compound  symmetry  functional  result
tetragonal InPt7Ge2  I4/mmm  DFT (r2SCAN)  11 component of the elastic stiffness tensor in Voigt notation 271 GPa; 12 component of the elastic stiffness tensor in Voigt notation 187 GPa; 13 component of the elastic stiffness tensor in Voigt notation 173 GPa; 33 component of the elastic stiffness tensor in Voigt notation 265 GPa; 44 component of the elastic stiffness tensor in Voigt notation 54.6 GPa; 66 component of the elastic stiffness tensor in Voigt notation 97.5 GPa
monoclinic TiK3Cl7  Cm  r2SCAN+rVV10 shifted to the HSE06 gap  n (λ = 589 nm, E at 19° to c) 1.84; RI at 589 nm (along b) 1.89; n (λ = 589 nm, E at 38° to a) 1.90
rhombohedral Zn2SeS  R3m  DFT (r2SCAN)  mean Bader basin volume V_Bader of Zn 13.9 Å^3; mean Bader basin volume V_Bader of Se 29.7 Å^3; mean Bader basin volume V_Bader of S 27.1 Å^3
Hg3NbF6  P-31m  r2SCAN+rVV10  11 component of the elastic stiffness tensor in Voigt notation 64.2 GPa; 12 component of the elastic stiffness tensor in Voigt notation 40.4 GPa; 13 component of the elastic stiffness tensor in Voigt notation 10.4 GPa; 33 component of the elastic stiffness tensor in Voigt notation 108 GPa; 44 component of the elastic stiffness tensor in Voigt notation 0.0 GPa; 15 component of the elastic stiffness tensor in Voigt notation 1.9 GPa
tetragonal Ni9MnSb2  P4/mmm  DFT (r2SCAN)  atomic volume 12.2 A^3/atom
hexagonal ZnMg15  P-6m2  DFT (r2SCAN)  interband imaginary permittivity ε″ at 0.5 eV 76; interband imaginary permittivity ε″ at 0.75 eV 108; interband imaginary permittivity ε″ at 1 eV 110; interband imaginary permittivity ε″ at 1.25 eV 52; interband imaginary permittivity ε″ at 1.5 eV 25; interband imaginary permittivity ε″ at 2 eV 8.4
rhombohedral CaBaAsI  R3m  r2SCAN+rVV10  mean Bader basin volume V_Bader of Ba 29.6 Å^3; mean Bader basin volume V_Bader of Ca 15.6 Å^3; mean Bader basin volume V_Bader of As 45.0 Å^3; mean Bader basin volume V_Bader of I 52.2 Å^3
orthorhombic ZnCu2Zr3  Cmmm  DFT (r2SCAN)  interband imaginary permittivity ε″ at 0.5 eV 64; interband imaginary permittivity ε″ at 0.75 eV 48; interband imaginary permittivity ε″ at 1 eV 34; interband imaginary permittivity ε″ at 1.25 eV 27; interband imaginary permittivity ε″ at 1.5 eV 21; interband imaginary permittivity ε″ at 2 eV 18
Na2Pd3In  R-3m  DFT (r2SCAN)  quadrupole asymmetry parameter for indium 0.00; modulus of the indium nuclear quadrupole coupling e²Qq/h 386 MHz; maximum indium nuclear quadrupole resonance (NQR) frequency 64.4 MHz
CsSrLaBr6  P-31c  r2SCAN+rVV10  average Bader charge of Cs 0.87 e; average Bader charge of Sr 1.59 e; average Bader charge of La 2.02 e; average Bader charge of Br -0.75 e
tetragonal Sn4AuNi  P4/mmm  DFT (r2SCAN)  computed energy gap including spin-orbit interaction 0.00 eV
monoclinic TiCrCl6  C2/c  hybrid DFT (HSE06)  computed energy gap 2.42 eV